crystal, space group, case, method, remark, highest zone-center phonon frequency [cm-1]
trigonal GeSi5, P3m1, +1.5% biaxial strain parallel to (0001), PET-OMat-S (machine-learned potential), without LO-TO splitting, 486